Simulation summary

Compound	Symmetry	System	Method	Remark	Result
beta-Ga2O3	C2/m	Fe on Ga's site next to Zn on Ga's site, charge +2, spin 3, on the Ga site with 4 O at a mean 1.84 Å and the Ga site with 6 O at a mean 2.00 Å, about C1 symmetry, nucleus: O with 2 Ga at 1.91 to 2.05 Å and 1 Zn at 2.00 Å, 4.7 Å from the atom with the most spin	HSE06	the ground state is unsure	principal component of A(¹⁷O) with the smallest absolute value 7.37 MHz; ¹⁷O A-tensor eigenvalue of intermediate magnitude 7.47 MHz; ¹⁷O A-tensor eigenvalue of largest magnitude -49.1 MHz; core-polarization contribution to the ¹⁷O isotropic hyperfine coupling constant 16.2 MHz
isolated slab with 8 metal-atom layers built from bulk ferroelectric Pca21 Hf0.5Zr0.5O2 in the (101) orientation	-	P ∥ c, alternating Hf/Zr planes, 3 HF(ads)/37 Å² on each face	r2SCAN+rVV10	the same calculation in HSE06 missed its lab check; it may have no barrier to the lower form; sensitive to the arrangement of H; only metastable; the k-mesh can miss a band edge	bulk-referenced ionization potential of the positively polarized surface 5.99 eV; ionisation potential from the bulk valence band maximum at the negatively polarised face 8.47 eV
CH2C(O)CHC(O)O(ads) → CH2C(O)CHCO(ads) + O(ads) on the Rh(100) surface	-	-	harmonic transition-state theory on optB88-vdW//rev-vdW-DF2	the same calculation in rev-vdW-DF2 missed its lab check on barriers	log10(k_f/s⁻¹) at 200 °C 1.0; log10(k_f/s⁻¹) at 300 °C 3.1; log10(k_f/s⁻¹) at 400 °C 4.6; base-10 logarithm of the per-site reverse rate constant in s⁻¹ at 300 °C and unit coverages 1.5
zinc telluride (ZnTe)	F-43m, #216	vacancy on the Zn sublattice, 1E20 defects/cc, defect charge -2, free-carrier scattering off	r2SCAN + T-matrix and Boltzmann transport	this method missed its lab check on dopants that give free carriers; the defect's scattering is probably a little low; a lower structure may have been missed; this charge state may not be the stable one	average phonon-defect scattering rate at 0.5 THz 0.29 ns⁻¹; average phonon-defect scattering rate at 1 THz 6.4 ns⁻¹; average phonon-defect scattering rate at 1.5 THz 32 ns⁻¹; average phonon-defect scattering rate at 2 THz 50 ns⁻¹
V2AlC	P63/mmc	MAX-phase structure, in shear on (10-10) along [-12-10], other stresses relaxed	r2SCAN	not checked against measurements	shear strain (engineering) at peak stress 24.5 %
α-cristobalite SiO2(101) with 4.9 single silanols per nm²	-	reaction O-H* + SnCl4 → O-SnCl3* + HCl (first ligand exchange), 1.63 nm² cell	r2SCAN+rVV10	-	zero-point correction to the barrier height measured from the adsorbed reactants -0.03 eV; ZPE correction to the TS energy (relative to separated reactants) -0.01 eV; ΔZPE of adsorption prior to reaction 0.02 eV; ΔZPVE from isolated reactants to isolated products -0.14 eV
MoF6 adsorbed on Si-terminated tetragonal MoSi2(112) precovered with 3.2 N(CH3)2 per nm²	-	supercell area of 1.24 nm²	RPBE//rev-vdW-DF2	the same calculation in rev-vdW-DF2 missed its lab check on clean surfaces; a ligand has nearly left the adsorbed molecule	adsorption energy penalty vs. the clean surface (positive = weaker binding) 0.42 eV
titanium disilicide (TiSi2)	Fddd, #70	freestanding nanowire (growth direction [100], diameter 2.03 nm), crystal axes a, b, c in increasing length, each repeating unit containing 111 atoms as Ti37Si74	RPBE on rescaled r2SCAN geometries	-	DOS at E_F 0.525 states/(eV atom)
Si-Si bond oxidation by peracetic acid in water (Si cluster model SiF3-SiH2SiH3)	-	1 M etchant, +3 explicit H2O, multi-step oxidation	r2SCAN-D4/SMD//B3LYP-D4	this method missed its lab check; the change with temperature is unreliable	log10(k_Eyring/s⁻¹) per bond at 80 °C with 1 mol/L etchant 7.8
amorphous In-Ga-O with In:Ga = 1:2	-	Ga atom (bonded to 5 O; 3.27 Å from the defect) at interstitial H (charge +1; as a hydroxyl; nearest metals Ga at 2.5 Å, In at 2.9 Å, In at 2.9 Å, Ga at 3.0 Å and Ga at 3.2 Å)	HSE06 on r2SCAN geometries	such values missed their lab check; a learned potential made the glass; the structure isn't a minimum in HSE06	⁷¹Ga quadrupolar coupling constant C_Q 22.9 MHz
amorphous In-Zn-O with In:Zn = 1:3	-	In atom (bonded to 6 O and 1 H; to 6 O without the defect; 1.86 Å from the defect) at interstitial H (charge -1; as H on metal; nearest metals Zn at 1.7 Å, In at 1.9 Å, Zn at 2.2 Å, In at 2.5 Å and Zn at 2.9 Å)	LAK on r2SCAN geometries	such values missed their lab check, which had only other elements; a learned potential made the glass; usually not the lowest form at this charge	¹¹⁵In nuclear quadrupole coupling constant (C_Q) 208 MHz
BAs (F-43m) at 3.12% Sn occupancy of the B site (1.1×10²¹ Sn atoms per cm³)	-	periodic dopants in the neutral charge state, lattice vectors of the r2SCAN-relaxed undoped host, spin-orbit effects omitted	TASK on r2SCAN geometries	not checked against measurements	electron Fermi energy (E_F − E_c) from the unperturbed host band structure at the same carrier concentration 0.313 eV; density of states at the Fermi energy for a rigid-band model of the pristine host with equal electron density 6.2e+21 per eV per cm³
wurtzite zinc oxide	-	nickel at an interstitial site, defect conc. 1E20/cm3, q = +2, 2 unpaired e⁻, directional avg., excl. free-carrier scattering	HSE06 (partly with r2SCAN force constants) + T-matrix and Boltzmann transport	the same calculation in r2SCAN missed its lab check on dopants that give free carriers; the defect's scattering is probably a little low; leaves out scattering by the defect's spin or reorientation	phonon thermal conductivity at room temperature including only the defect's force-constant perturbation and not its mass 34.3 W/(m·K)
a-HfO2-coated a-Al2O3	-	O atom (bonded to 4 Hf at 2.11 to 2.53 Å; 4.5 Å from the defect's centre; 3.4 Å into the amorphous HfO2 from the other interface) at an O vacancy (charge +2; 4.1 Å into the amorphous HfO2 from the interface) in a stack	HSE06	one small model of the interface	IAO partial charge on O in the ground state -0.80 e
hydrolysis of the Si-P bond of SiF3-PH2 (a cluster model of phosphorus-doped silicon) in aqueous solution	-	neat H₂O, associative path, 3 added explicit H₂O	PBE0-D3(BJ)/SMD//B3LYP-D4	this method missed its lab check; no saddle was found, so a constrained structure stands in for it	relative Gibbs energy of TS1 (Si-O formation, 25 °C, separated reactants taken as zero) 26.6 kJ mol⁻¹; ΔG (separated reactants → TS4, Si–O bond forms, T = 25 °C) 16.1 kJ mol⁻¹
the Σ7 (321)[-111] symmetric tilt grain boundary in fcc Cu	-	pulled along its normal at 0 K with the lateral lattice held, 50-site bicrystal 4.4 Å across at its narrowest with boundaries 12 Å apart, 450 eV cutoff, strain counted from the clean bicrystal's length, tension positive	RPBE	-	normal stress at 0% strain -0.4 GPa; normal stress at 3% strain 3.9 GPa; normal stress at 6% strain 7.2 GPa; normal stress at 9% strain 9.8 GPa; normal stress at 12% strain 11.5 GPa; normal stress at 15% strain 12.2 GPa
ZrCp(NMe2)3 adsorbed on fluorinated bixbyite Y2O3(111), with 3.1 bridging F per nm²	-	not dissociated, surface concentration 0.52E14 cm-2	r2SCAN+rVV10	not checked against measurements	adsorption energy, defined as E(adsorbate/surface) − E(surface) − E(free adsorbate) -2.14 eV
bare (111)-oriented iridium surface	-	C atom (in CO; bonded to O, and to Ir of the surface; one of 2 alike) of reacted dicobalt hexacarbonyl tert-butylacetylene (split into C10H9Co2O4 (on Ir), 2 × CO (on Ir) and H (on Ir)), surface coverage 0.63 nm⁻²	r2SCAN ΔSCF on r2SCAN+rVV10 geometries	not checked against measurements; other products may be lower	core-level C 1s binding-energy shift (relative to C bonded to O and Co in gaseous CCTBA, a mean over 6 such atoms, after adding the adsorbate-free surface's work function) -1.40 eV; initial-state part of the C 1s shift (relative to C bonded to O and Co in gaseous CCTBA, a mean over 6 such atoms, after adding the adsorbate-free surface's work function) 1.04 eV; final-state (screening) part of the C 1s shift (relative to C bonded to O and Co in gaseous CCTBA, a mean over 6 such atoms, after adding the adsorbate-free surface's work function) -2.44 eV
amorphous In-Ga-Zn-O (In:Ga:Zn = 3:1:2)	-	O atom (neighbours In at 2.09 Å (which has 5 O), In at 2.15 Å (7 O), Zn at 2.17 Å (5 O), In at 2.18 Å (5 O)), defect-free, melt-quenched sample 7, broadened by 1 eV, energy scale aligned to the experimental peak of ZnO	r2SCAN with half a core hole	such values missed their lab check; a learned potential made the glass	oxygen K-edge photoabsorption onset (defined by σ reaching 0.25 Mb) 531.58 eV; intensity-weighted mean energy of the O K-edge absorption (528–548 eV) 538.34 eV; energy position of peak 1 of 2 in the O K-edge X-ray absorption near-edge structure 533.3 eV; O K-edge absorption peak energy (2nd of 2 peaks) 539.5 eV
a-TiSi2O6	-	one NH3 molecule, at one cell's bottleneck, in a ring of 3 Ti, 6 Si and 9 O atoms, centred 2.25 Å from the nearest atom of the undisturbed glass, closest contact H to O 1.79 Å	r2SCAN on r2SCAN+rVV10 geometries	not checked against measurements; a learned potential made the glass; bonds of the glass change; counted from a lower form of the glass; a lower path may be missing	bottleneck energy of the easiest permeation path through the glass, relative to the permeant in vacuum 0.60 eV; overall diffusion barrier along the optimal minimum-energy path (MEP) through the glass, referenced to the lowest-energy site 1.72 eV
m-hafnium oxide	-	hydrogen at an interstitial site complexed with a tungsten dopant on a hafnium site, charge -1, spin 1, about C1 symmetry, nucleus: W with 1 H at 1.64 Å and 7 O at 2.01 to 2.67 Å, part of the defect and with the most spin	DD-PBE0 on HSE06 geometries	transition-metal guests' couplings missed their lab check; the orbital term is left out, and may be large; the isotropic part lacks core polarization	dipolar hyperfine constant T(¹⁸³W) (A∥ = A_iso + 2T) 12.3 MHz
pristine TiN(100)	-	C atom (in CH3Cl2Si; bonded to 3 H and Si) of reacted SiMeCl3 (split into CH3Cl2Si (on Ti) and Cl (on Ti)), surface coverage 0.86 nm⁻²	PBEsol ΔSCF on r2SCAN+rVV10 geometries	not checked against measurements; other products may be lower; the hole is probably overscreened in this small cell; a charge-transfer final state, so the main line may lie higher	core-level C 1s binding-energy shift (relative to C bonded to 3 H and Si in gaseous SiMeCl3, after adding the adsorbate-free surface's work function) -3.50 eV
4H-SiC	P63mc	Al on C's site, on the quasi-cubic site of C, net spin 0 μB at charge +5 and 1 μB at charge +4	HSE06	it has rearranged away from the named sites; an unsure charge correction; such values missed their lab check	lattice relaxation energy in charge state +5, starting from the relaxed structure of charge state +4 0.45 eV; Huang–Rhys factor in charge state +5, starting from the geometry of charge state +4 7.8; energy of the effective phonon mode at charge +5, 1D configuration coordinate for the +5/+4 transition 51 meV; lattice relaxation energy in charge state +4, starting from the relaxed structure of charge state +5 0.44 eV; Huang–Rhys factor in charge state +4, starting from the geometry of charge state +5 7.7; energy of the effective phonon mode at charge +4, 1D configuration coordinate for the +5/+4 transition 51 meV
gaseous IrMeCl2	-	name: dichloro(methyl)iridium	G0W0@ωB97X-D3(BJ)//ωB97X-D3(BJ)	not checked against measurements	ionisation energy of occupied level 19, counted from the highest, degenerate levels grouped 24.6 eV; ionisation energy of occupied level 20, counted from the highest, degenerate levels grouped 25.3 eV